First-principles data

## KCdSbBrF5 in P1
DFT-PBEsol results
E$_{form}$: -2.15 eV per atom

## Zr$_4$Ga$_3$Si$_5$ in Cm
hybrid DFT (HSE06) results
E$_{form}$: -0.64 eV per atom

## CdAsSe$_3$ in R-3
mBEEF results
remark: doubtful: it includes the strain energy of another functional's geometry
E$_{form}$: -0.24 eV per atom

## Li3TaSe2Te2 in Cmm2
DFT (r2SCAN) results
E$_{form}$: -1.00 eV per atom

## K$_2$HfF$_4$Cl$_2$ in C2/m
DFT (r2SCAN) results
E$_{form}$: -3.21 eV per atom

## Ta$_2$Ti$_2$Ru in I4/mmm
DFT (r2SCAN) results
E$_{form}$: -0.19 eV per atom

## NbSO in Pm
TM results
remark: doubtful: it includes the strain energy of another functional's geometry
E$_{form}$: -1.74 eV per atom

## MgHfO$_3$ in R-3
MS0 results
E$_{form}$: -3.38 eV per atom

## Cu$_2$ZnI$_3$Cl in Cm
DFT (r2SCAN) results
E$_{form}$: -0.62 eV per atom

## Ag$_2$SiS$_3$ in C2/c
DFT-PBEsol results
E$_{form}$: -0.31 eV per atom

## ordered Si$_{1.5}$Ge$_{1.5}$N$_4$ in R-3m
DFT (r2SCAN) results
E$_{form}$: -0.51 eV per atom

## In$_3$GaAl$_2$Sb$_6$ in P-4m2
PBEsol+D3(BJ) results
remark: doubtful: it includes the strain energy of another functional's geometry
E$_{form}$: 0.00 eV per atom